Simulation summary

formula & symmetry & theory & result \\
\hline
FeNi2Cu & P4/mmm & DFT (r2SCAN) & ε$_2$ at 0.5 eV excluding the intraband (Drude) term 40; ε$_2$ at 0.75 eV excluding the intraband (Drude) term 30; ε$_2$ at 1 eV excluding the intraband (Drude) term 29; ε$_2$ at 1.25 eV excluding the intraband (Drude) term 31; ε$_2$ at 1.5 eV excluding the intraband (Drude) term 22; ε$_2$ at 2 eV excluding the intraband (Drude) term 24 \\
MoPd$_4$Pt$_4$ & I4/mmm, no. 139 & DFT (r2SCAN) & absorption cross section per particle volume (C$_{abs}$/V) for a small sphere immersed in water, 400 to 700 nm 8.7 μm²/μm³; absorption cross section per particle volume (C$_{abs}$/V) for a small sphere immersed in water, 700 to 1350 nm 2.1 μm²/μm³ \\
MnPt$_3$Se$_8$ & R$\bar{3}$m, no. 166 & r²SCAN+rVV10 shifted to the HSE06 gap & real part of the refractive index at 589 nm with the electric field perpendicular to c 4.69; c-axis refractive index at 589 nm 3.46 \\
ordered Sr$_{0.0625}$Ca$_{0.9375}$ & P4/mmm, no. 123 & DFT (r2SCAN) & modulus of rigidity (G) 8.7 GPa; Young modulus 22.5 GPa; Poisson's ratio 0.28; D$_{calc}$ 1.63 g/cm3; bulk modulus (K) 17.4 GPa; universal anisotropic index 3.7 \\